Calculated properties

| formula | system | method | remark | d(C–H) at the transition state for the bond being cleaved [Å] | ν_imag of the transition state (magnitude, slab frozen) [cm-1] | q_ads(TS), net Bader charge [e] | ZPE difference between transition state and initial state [eV] |
|---|---|---|---|---|---|---|---|
| the reaction Ru(CH2CHCH2)2(cod)* → Ru(CH2CHCH2)(CH2CCH2)(cod)* + H* on Ru(0001) precovered with 10.1 H per nm² | 1.59 nm² cell, cod: 1,5-cyclooctadiene | rev-vdW-DF2 | the search may have missed a lower arrangement of the layer | 1.67 | 872 | -0.35 | -0.23 |